Crystal & Symmetry & Case & Theory & Calculated E$_{gap}$ [eV] \\
\hline
HfZrCoNi & Amm2, No. 38 & - & HSE12s & 0.00 \\
YScO4 & Cm & (010) surface, 7.1 Å film & hybrid DFT (HSE06) & 4.07 \\
Pb8SeSTe6 & P-1 & - & DFT (r2SCAN) & 0.98 \\
Ni$_7$In$_3$(100) slab & C2/m, No. 12 & 13.0 Å film & r²SCAN+rVV10 & 0.00 \\
Cs2CaCl2I2 & I4/mmm & (100) surface, 10.8 Å film & hybrid DFT (HSE06) & 4.75 \\
Ti$_3$FeCoIr & I4/mmm, No. 139 & - & r²SCAN+rVV10 & 0.00 \\
La$_2$AgP$_2$O(110) slab & C2/m, No. 12 & 8.0 Å film & hybrid DFT (HSE06) & 1.28 \\
SnZnO2 & Pm & (010) surface, 8.5 Å film & HSE03 & 1.79 \\
RbSrSb(100) slab & P4/nmm, No. 129 & 5.6 Å film & DFT-PBEsol & 0.70 \\
InBPSb & P3m1, No. 156 & - & hybrid DFT (HSE06) & 0.85 \\
Sc3SeS2 & Immm & (001) surface, 11.1 Å film & optB86b-vdW & 0.00 \\
Hf$_5$TaFe$_4$ & P4/mmm, No. 123 & - & DFT-PBEsol & 0.00 \\
Mg2SnSiP4 & I-4 & - & r²SCAN+rVV10 & 1.91 \\
Cs$_2$SrZn$_2$S$_4$(110) slab & C2/m, No. 12 & 11.8 Å film & DFT-PBEsol & 2.44 \\
BiSbSeTe$_2$ & R-3m, No. 166 & 2D sheet, 2 layers & HISS+SOC & 0.37 \\
Cu$_2$ZnBr$_4$(101) slab & I-42m, No. 121 & 10.0 Å film & HSEsol & 3.18 \\